First-principles data

1. V_As near the interface of Al$_{2}$O$_{3}$ with cation-terminated In$_{0.5}$Ga$_{0.5}$As(001), interface 1 (Al$_{2}$O$_{3}$ on the upper cation-terminated (001) face of In$_{0.5}$Ga$_{0.5}$As), 4.9 Å into In$_{0.5}$Ga$_{0.5}$As, bonded to 2 Ga + 2 In: HISS (remark: one site in one model; one charge is only metastable; includes a wider rearrangement of the stack; not converged with the cell's size; the same calculation in HSE06 missed its lab check) ε(+3/+1) − E$_{VBM}$, In$_{0.5}$Ga$_{0.5}$As -0.10 eV, ε(+2/+1) − E$_{VBM}$, In$_{0.5}$Ga$_{0.5}$As -0.40 eV, ε(+1/0) − E$_{VBM}$, In$_{0.5}$Ga$_{0.5}$As 1.07 eV, ε(0/-1) − E$_{VBM}$, In$_{0.5}$Ga$_{0.5}$As 1.02 eV